{"compound": "ordered In0.75Ga0.25Te", "space_group": "P3m1, No. 156", "method": "CHGNet 0.3.0+D3(BJ) (machine-learned potential)", "remark": "doubtful: it relaxed to a cell whose proportions differ from the given one's by over 8%", "volume [Å3/atom]": 33.7}
{"compound": "HfV2Nb2N5", "space_group": "I4mm, No. 107", "method": "PBEsol", "volume [Å3/atom]": 10.0}
{"compound": "SnSiO4", "space_group": "P2", "system": "-2.4% biaxial strain in the (100) plane", "method": "MACE-MPA-0 (machine-learned potential)", "volume [Å3/atom]": 14.3}
{"compound": "Ba2BiTaO6", "space_group": "C2/m", "method": "PET-OMAD-S (machine-learned potential)", "volume [Å3/atom]": 15.6}